First-principles data

Q: What does r2SCAN meta-GGA give for N1 Ni1 Sr1 [P4₂/mmc]?
A: The electron-phonon resistivity at 300 K is 4.9 μΩ-cm.

Task: estimate the DFT (PBEsol) result for Pb1 Yb1 [P4/mmm].
Answer: electron-phonon resistivity at 300 K 13.4 μΩ-cm

Q: What does DFT (PBEsol) give for Cu1 H1 Li1 Pd2 [P4/mmm]?
A: The electron-phonon resistivity at 300 K is 6.2 μΩ-cm.

Task: estimate the r2SCAN meta-GGA result for Hf2InS [P-6m2].
Answer: electron-phonon resistivity at 300 K 35.0 μΩ-cm

Task: estimate the DFT (PBEsol) result for In4 La1 Mg1 Rh1 [P4/mmm].
Answer: electron-phonon resistivity at 300 K 15.5 μΩ-cm

Task: estimate the r2SCAN meta-GGA result for As1 Si1 Ti1 [P4/nmm].
Answer: electron-phonon resistivity at 300 K 22.3 μΩ-cm

Q: What does r2SCAN meta-GGA give for Hf1 Sb2 Sc2 Zr1 [P4̄m2]?
A: The electron-phonon resistivity at 300 K is 50.5 μΩ-cm.

Q: What does r2SCAN meta-GGA give for Pd2 Rh1 Th1 [P4/mmm]?
A: The electron-phonon resistivity at 300 K is 11.5 μΩ-cm.

Task: estimate the r2SCAN meta-GGA result for Au2 Li2 Pd1 [R3̄m].
Answer: electron-phonon resistivity at 300 K 3.8 μΩ-cm

Task: estimate the r2SCAN meta-GGA result for ThSbTe [I4/mmm].
Answer: electron-phonon resistivity at 300 K 41.7 μΩ-cm

Task: estimate the DFT (PBEsol) result for LiMg2Pt2 [Immm].
Answer: electron-phonon resistivity at 300 K 6.0 μΩ-cm

Task: estimate the DFT (PBEsol) result for Au1 Li2 Sn1 [F4̄3m].
Answer: electron-phonon resistivity at 300 K 10.0 μΩ-cm